{"compound": "α-cristobalite SiO₂(101) surface with 4.9 single silanols/nm²", "system": "etch step (*CH2)SiF(CH3)2 + HF(g) + NH3(g) → *CH3 + NH3(g) + SiF2(CH3)2(g) (HF breaking the last Si-C back bond, with NH3 as the proton's relay), simulation cell of 1.63 nm²", "method": "r2SCAN+rVV10", "remark": "a proton is already shared or passed in the adsorbed state", "ZPE contribution to E_coads of both molecules before reaction [eV]": 0.20}